Calculated properties

Calculations on Hg2CdZnSeS3 (space group No. 4) with r2SCAN+rVV10 yield a magnetic moment per atom of 0.0 μB per atom. With r²SCAN, we obtain for CsHf3Sb5 (space group P6/mmm) a theoretical density of 7.35 g/cm³, an energy above the convex hull of competing phases of 124 meV atom⁻¹, an atomisation energy per atom of 4.08 eV atom⁻¹ and a DOS at EF of 0.57 per eV per atom. Calculations on Ba4Pd (space group No. 139) with r2SCAN+rVV10 yield a bulk modulus B0 of 12 GPa. With r²SCAN, we obtain for Cd2SnGeP4 (space group No. 82) a bulk modulus B0 of 69 GPa. With r2SCAN+U, we obtain for the (110) surface of Ba2PtTiO6 (space group Fm-3m) a surface energy per unit area of 1.5 J/m². Calculations on UNbO5 (space group No. 14) with r²SCAN yield a theoretical density of 6.14 g/cm³ and an atomisation energy per atom of 6.91 eV atom⁻¹. Calculations on ZnGa2SnAs4 (space group No. 121) with r²SCAN yield a cell volume per atom of 24 Å³/atom. With r2SCAN, from the Fermi surface, we obtain for Au2SnSb (space group P-6m2) a mean plasma frequency of 6.62 eV. With LDA, we obtain for TiMo4N3 (space group No. 139) a modulus of rigidity (G) of 143 GPa and a Young's modulus of 376 GPa. Calculations on NiPtCr2O6 (space group No. 146) (temperature: 300) with Boltzmann equation in r2SCAN+U yield a mean relative phonon linewidth at 300 K (BTE, r2SCAN+U) of 0.64 % and an off-diagonal share of the phonon thermal conductivity at 300 K in an r2SCAN+U BTE calculation of 0.43 %. With r²SCAN, we obtain for a (113) slab of Li2MgGa (space group No. 129) a surface energy per unit area of 0.9 J/m². With Boltzmann equation in r2SCAN, we obtain for BaLa2CoS5 (space group No. 140) an off-diagonal share of the lattice thermal conductivity at 300 K from r2SCAN Boltzmann transport of 15.00 % and an average frequency-normalised phonon linewidth at 300 K (Boltzmann transport, r2SCAN) of 3.00 %. With r2SCAN+U, we obtain for Ba2CuO3 (space group No. 12) a theoretical Kane parameter Ep for the transition across the lowest direct bandgap of 1.30 eV, a theoretical optical absorption edge minus bandgap of 0.07 eV, a double refraction for 589 nm light of 2.635 and an optical constant n at 589 nm of 2.15. With r2SCAN+rVV10, we obtain for AuAsTe (space group No. 15) a theoretical density of 8.85 g/cm³, an energy above the convex hull of competing phases of 3 meV atom⁻¹ and an atomisation energy per atom of 3.15 eV atom⁻¹. Calculations on LiLaMg2 (space group No. 129) with r2SCAN with the coupling to phonons yield a Sommerfeld constant γ from r2SCAN of 3.71 mJ/(mol K²). In the lab, TiSi2 (orthorhombic, Fddd) shows a density of 4 g/cm³. With r²SCAN, we obtain for C40 TiSi2 (space group P6222) a theoretical density of 4.12 g/cm³, an energy above the convex hull of competing phases of 39 meV atom⁻¹, an atomisation energy per atom of 5.17 eV atom⁻¹ and a DOS at EF of 0.39 per eV per atom.